First-principles data

According to r²SCAN, a nitrogen dangling bond with three Ga neighbours plus an added F atom, near the interface of Si3N4 grown on the polar faces of GaN (1.0 Å into the GaN from interface 2, the N face, (000-1), of GaN against Si3N4) (remark: one site in one model; the site was built around H, so may be tight; a lower structure may be missing; the passivant doesn't stay bonded at the defect; the defect moves or rebonds away from this site; its depth differs with its charge; not checked against measurements) has a dissociation energy to interstitial F 4.9 Å inside the GaN, Fermi level at the middle of the GaN band gap of 2.00 eV and a binding energy (bound if positive) versus interstitial F at a depth of 4.9 Å in GaN, Fermi energy at the CBM of GaN of 1.77 eV.